Calculated properties

Ru2MoSi (space group P4/mmm) was studied in r²SCAN, where its ε2^inter(3 eV) equals 25 and its ε2^inter(5 eV) equals 11.